Simulation summary

formula  space group  functional  phonon energy at which the cumulative resistivity at 77 K reaches 50% of its total [meV]
La2Au6Si3  P-62m, No. 189  PBEsol + SOC  7.5
LaPtGe  I41md  PBEsol + SOC  7.6
Sc5GeS5  C2/m, No. 12  DFT-r2SCAN  21
Li3Hg  Fm-3m, No. 225  DFT-r2SCAN  4.6
Ti3TaAl2C2  P3m1, No. 156  PBEsol + SOC  22
ZrTe3 (zirconium tritelluride)  P21/m, No. 11  PBEsol + SOC  10
ErNi4As2  P42/mnm, No. 136  DFT-r2SCAN  15
CsCl-type ScRh  -  DFT-r2SCAN  15
Y4Mg3In  R-3m, No. 166  DFT-r2SCAN  11
Y3Si5  Fdd2, No. 43  DFT-r2SCAN  17
La2NiGa10  I4/mmm, No. 139  DFT-r2SCAN  9.9
B11 TiAu  -  DFT-r2SCAN  10
Ba2IrO3  Immm, No. 71  PBEsol + SOC  13
ordered Hf0.25Zr0.75C  Pm-3m, No. 221  DFT-r2SCAN  21
TaB2 (tantalum diboride)  I41/amd, No. 141  PBEsol + SOC  17
YTaB4  P6/mmm, No. 191  DFT-r2SCAN  20